First-principles data

formula  symmetry  functional  result
CsK2Pt3P2  R-3m  r2SCAN+rVV10  mean net atomic charge of Cs from Bader analysis 0.72 e; mean net atomic charge of K from Bader analysis 0.76 e; mean net atomic charge of Pt from Bader analysis -0.39 e; mean net atomic charge of P from Bader analysis -0.54 e
La2UO6  Immm  r2SCAN meta-GGA  mean net atomic charge of La from Bader analysis 2.17 e; mean net atomic charge of U from Bader analysis 2.97 e; mean net atomic charge of O from Bader analysis -1.22 e
Na2LiCrH6  Fm-3m  r2SCAN meta-GGA  mean net atomic charge of Na from Bader analysis 0.86 e; mean net atomic charge of Li from Bader analysis 0.88 e; mean net atomic charge of Cr from Bader analysis 1.22 e; mean net atomic charge of H from Bader analysis -0.64 e
ZrNiRhPt  Pmmm  r2SCAN meta-GGA  mean net atomic charge of Zr from Bader analysis 1.78 e; mean net atomic charge of Ni from Bader analysis -0.10 e; mean net atomic charge of Rh from Bader analysis -0.63 e; mean net atomic charge of Pt from Bader analysis -1.06 e
ScTiB4  P6/mmm  r2SCAN meta-GGA  mean net atomic charge of Sc from Bader analysis 1.53 e; mean net atomic charge of Ti from Bader analysis 1.59 e; mean net atomic charge of B from Bader analysis -0.78 e
TiRuAs  P-62m  r2SCAN meta-GGA  mean net atomic charge of Ti from Bader analysis 1.44 e; mean net atomic charge of Ru from Bader analysis -0.55 e; mean net atomic charge of As from Bader analysis -0.89 e
Y2Ni3Si2  C2/m  r2SCAN meta-GGA  mean net atomic charge of Y from Bader analysis 1.58 e; mean net atomic charge of Ni from Bader analysis -0.72 e; mean net atomic charge of Si from Bader analysis -0.49 e
ScMg2Sn2  Cmcm  r2SCAN meta-GGA  mean net atomic charge of Sc from Bader analysis 1.40 e; mean net atomic charge of Mg from Bader analysis 0.86 e; mean net atomic charge of Sn from Bader analysis -1.56 e
Cu2Sb2Se5  C2/m  r2SCAN+rVV10  mean net atomic charge of Cu from Bader analysis 0.47 e; mean net atomic charge of Sb from Bader analysis 0.92 e; mean net atomic charge of Se from Bader analysis -0.56 e
HfPt  Pnma  r2SCAN meta-GGA  mean net atomic charge of Hf from Bader analysis 1.84 e; mean net atomic charge of Pt from Bader analysis -1.84 e
GaCrTe3  P21/m  r2SCAN+rVV10  mean net atomic charge of Ga from Bader analysis 0.69 e; mean net atomic charge of Cr from Bader analysis 1.03 e; mean net atomic charge of Te from Bader analysis -0.57 e
Sb(SeO3)F  P21/m  r2SCAN+rVV10  mean net atomic charge of Sb from Bader analysis 2.16 e; mean net atomic charge of Se from Bader analysis 2.11 e; mean net atomic charge of O from Bader analysis -1.17 e; mean net atomic charge of F from Bader analysis -0.77 e
HfZrRh  P4/nmm  r2SCAN meta-GGA  mean net atomic charge of Rh from Bader analysis -1.64 e
K3Os(SO2)(CN)4·H2O  P-1  r2SCAN+rVV10  mean net atomic charge of S from Bader analysis 1.86 e
BaWN3  P1  r2SCAN meta-GGA  mean net atomic charge of Ba from Bader analysis 1.50 e; mean net atomic charge of W from Bader analysis 2.44 e; mean net atomic charge of N from Bader analysis -1.31 e
Nb2Sb2S7  Imm2  r2SCAN+rVV10  mean net atomic charge of Nb from Bader analysis 1.80 e; mean net atomic charge of Sb from Bader analysis 1.14 e; mean net atomic charge of S from Bader analysis -0.84 e